formula; system; method; remark; electronic energy of the triplet relative to the quintet [eV]
gaseous CoH(iPr-amd)⁺; quintet, cation of: (N,N'-diisopropylacetamidinato)hydridocobalt; ωB97M-V//ωB97X-D3(BJ); "the triplet is spin-contaminated, so the true gap may differ much; a ground state's spin is unsure"; 0.10